{"formula": "MgCd4O5", "sg": "Cm", "xc": "PBEsol", "remark": "doubtful: the gap is so narrow that the bands may be crossed or inverted", "calculated Eg [eV]": 0.09}
{"formula": "ZrSSe", "sg": "C2/m", "xc": "PBE+D3(BJ)", "calculated Eg [eV]": 0.19, "measured": "ZrSSe (P-3m1): band gap 1.46 eV (single crystal, n-type, approximate)"}
{"formula": "YScCl6", "sg": "R3", "case": "sheet, 2-layer stack", "xc": "LDA", "calculated Eg [eV]": 3.96}
{"formula": "NiCu", "sg": "P-6m2", "xc": "optB88-vdW", "calculated Eg [eV]": 0.00}
{"formula": "Hf3SnO8", "sg": "I-42m", "xc": "HSEsol", "calculated Eg [eV]": 5.12}
{"formula": "MoW2S6", "sg": "Cm", "xc": "HSE06@PBE", "calculated Eg [eV]": 1.48}
{"formula": "Mg3Cd3S3Te2Se", "sg": "P31m", "xc": "HSE06@PBE", "calculated Eg [eV]": 1.80}
{"formula": "Pt4AlGa7", "sg": "P-43m", "xc": "r2SCAN", "calculated Eg [eV]": 0.00}